DFT results

The (0 0 1) surface plane of cobalt nickel germanide (Co2NiGe3) in Cmmm, No. 65 was studied in r2SCAN, where its E_vac − EF equals 4.89 eV.
The (1 1 0) surface plane of iron copper aluminum carbide (Fe6CuAlC) in F-43m, No. 216 was studied in r2SCAN, where its E_vac − EF equals 4.32 eV.
an intermetallic YHf2Re6(1 1 2) slab in I41/amd, No. 141 was studied in r2SCAN, where its E_vac − EF equals 4.22 eV.
Within r²SCAN+rVV10, an intermetallic NaPtGa2(0001) slab in R-3m, No. 166 is found to have an E_vac − EF of 1.89 eV.
an intermetallic Fe8Ga(1 0 0) slab in C2/m, No. 12 was studied in r2SCAN, where its E_vac − EF equals 4.36 eV.
The (11-21) surface plane of yttrium nickel boride (YNi3B2) in P6/mmm, No. 191 (NSP calculation) was studied in r2SCAN, where its E_vac − EF equals 3.84 eV.
Measurements on NbN (phase not stated) find a work function of 3.92 eV. a δ′-niobium nitride(10-10) slab in P63/mmc, No. 194 was studied in r2SCAN, where its E_vac − EF equals 3.66 eV.
a Rh3SbTe2(1 0 0) slab in Cmcm, No. 63 was studied in r²SCAN+rVV10, where its E_vac − EF equals 4.74 eV.
an intermetallic CoGa2Al(0 0 1) slab in Cmcm, No. 63 was studied in r2SCAN, where its E_vac − EF equals 4.14 eV.
Within PBEsol, the (1 1 0) surface plane of nickel zinc nitride (Ni3ZnN) in Pm-3m, No. 221 (NSP calculation) is found to have an E_vac − EF of 4.84 eV.
The (0001) surface of Eu4ZrN4 in R-3m was studied in r2SCAN, where its E_vac − EF equals 3.15 eV.
The (1 1 0) surface plane of titanium oxide (Ti6O11) in C2/m, No. 12 was studied in r2SCAN, where its E_vac − EF equals 4.08 eV.